DFT results

r²SCAN predicts that the N self-interstitial next to the N self-interstitial in 2H-AlN (charge -2, Cs symmetry) has a shortest N–N bond length at the defect of 1.521 angstrom, a bond length N–N, 2nd shortest at the defect of 1.541 angstrom and a total magnetic moment (spin contribution) of 0 μB.